MnCu<sub>2</sub>Al Heusler alloy in No. 225, (110)-oriented surface, thickness t = 6.2 Å; DFT-PBEsol; surface energy per unit area 1.78 J m-2